Calculated properties

Task: estimate the DFT (r2SCAN) result for Cs3Au2Br (space group Immm).
Answer: hole mass (along b) 0.82 m_e, hole mass (along a) 1.0 m_e and hole mass (along c) 16 m_e

Task: estimate the DFT (r2SCAN) result for Pr3Si2S8Br (space group C2/c, monoclinic).
Answer: hole mass (along a) 1.3 m_e, hole mass (along b) 3.0 m_e and hole mass (normal to the ab plane) 4.3 m_e

Task: estimate the r²SCAN+rVV10 result for the rubidium cadmium chloride RbCdCl3 (space group Pnma, orthorhombic).
Answer: hole mass (along a) 3.0 m_e, hole mass (along b) 3.6 m_e and hole mass (along c) 9.2 m_e

Task: estimate the r²SCAN+U result for Zn3Mn3O8 (space group C2/m).
Answer: hole mass (along b) 1.4 m_e, hole mass (at 19° from [101]) 1.8 m_e and hole mass (at 15° from [10−1]) 3.9 m_e

Task: estimate the r²SCAN+rVV10 result for TlHS4 (space group P-1, triclinic).
Answer: hole mass (at 20° from [1−11]) 0.77 m_e, hole mass (at 28° from the normal to the ac plane) 3.0 m_e and hole mass (at 12° from [11−1]) 3.7 m_e

Q: What does r²SCAN+rVV10 give for the cesium lutetium chloride Cs3Lu2Cl9 (space group R-3c, rhombohedral)?
A: The hole mass (in the ab plane) is 5.0 m_e and the hole mass (along c) is 3.8 m_e.

Task: estimate the DFT (r2SCAN) result for the sodium scandium ruthenium oxide Na3Sc3RuO8 (space group R-3m, rhombohedral).
Answer: hole mass (in the ab plane) 4.5 m_e and hole mass (along c) 8.8 m_e

Task: estimate the r²SCAN+rVV10 result for C20H10Cl2N2O2 (space group P-1, triclinic).
Answer: hole mass (at 27° from b) 4.6 m_e, hole mass (at 13° from [1−1−1]) 11 m_e and hole mass (at 11° from the normal to the bc plane) 13 m_e

Q: What does DFT (r2SCAN) give for CaZr4(PO4)6 (space group R-3, rhombohedral)?
A: The hole mass (in the ab plane) is 4.2 m_e and the hole mass (along c) is 48 m_e.

Task: estimate the r²SCAN+rVV10 result for C13H19ClO3 (space group P21).
Answer: hole mass (along b) 4.6 m_e

Task: estimate the r²SCAN+rVV10 result for LuSeBr (space group Pmmn, orthorhombic).
Answer: hole mass (along a) 0.34 m_e and hole mass (along b) 0.69 m_e

Q: What does r²SCAN+rVV10 give for BiInSeS2 (space group P21/m, monoclinic)?
A: The hole mass (at 7° from [101]) is 0.76 m_e, the hole mass (along b) is 0.91 m_e and the hole mass (at 5° from [10−1]) is 1.3 m_e.